DFT-PBE run on Pb2HfTiO6 (R3m) (remark: doubtful) finished: min. NN distance for Pb = 2.463 angstrom